When the (110) surface of InNiBi in F-43m (6.7 Å film) is calculated with PBEsol, the workfunction is 4.38 eV.